DFT results

Task: estimate the HSE06 result for Pb3SnSe4 (space group C2/m, no. 12) (P = 1 GPa).
Answer: longest Pb–neighbour distance in the first coordination sphere 3.076 Å and relative volume variation -1.858 %

Task: estimate the r²SCAN result for BaPbSn2O6 (space group Pmm2, no. 25) ((010) plane strained biaxially by -4.5%).
Answer: longest Pb–neighbour distance in the first coordination sphere 2.664 Å and (010) out-of-plane strain 3.281 %

Task: estimate the r²SCAN result for PbSnSeTe (space group Pmm2, no. 25) ((001) plane strained biaxially by +1.2%).
Answer: longest Pb–neighbour distance in the first coordination sphere 3.279 Å and (001) out-of-plane strain -0.772 %

Task: estimate the r²SCAN result for Sn2Pb3Si3 (space group Amm2, no. 38) ((001) plane strained biaxially by -0.75%).
Answer: longest Pb–neighbour distance in the first coordination sphere 2.901 Å and (001) out-of-plane strain 0.721 %

Q: What does HSE06 give for Pb2SnS3 (space group Pmmn, no. 59) ((001) plane strained biaxially by -0.5%)?
A: The longest Pb–neighbour distance in the first coordination sphere is 3.328 Å and the (001) out-of-plane strain is -0.051 %.

Q: What does r²SCAN give for Pb2ZnS2Se (space group Cmc2_1, no. 36) ((001) plane strained biaxially by -0.5%)?
A: The longest Pb–neighbour distance in the first coordination sphere is 3.543 Å and the (001) out-of-plane strain is 0.333 %.

Task: estimate the r²SCAN result for Cs2PbZn2S4 (space group C2/m, no. 12) ((001) plane strained biaxially by +0.8%).
Answer: longest Pb–neighbour distance in the first coordination sphere 3.107 Å and (001) out-of-plane strain -0.557 %

Task: estimate the r²SCAN+rVV10 result for In2PbCl2Br2 (space group C2/m, no. 12) ((001) plane strained biaxially by -1.2%).
Answer: longest Pb–neighbour distance in the first coordination sphere 3.010 Å and (001) out-of-plane strain 1.534 %

Q: What does r²SCAN+rVV10 give for beta-PbO (P = 1 GPa)?
A: The longest Pb–neighbour distance in the first coordination sphere is 2.465 Å and the relative volume variation is -3.299 %.

Task: estimate the r²SCAN result for Pb2Ge3C (space group Cm, no. 8) (P = 8 GPa).
Answer: longest Pb–neighbour distance in the first coordination sphere 2.317 Å and relative volume variation -9.763 %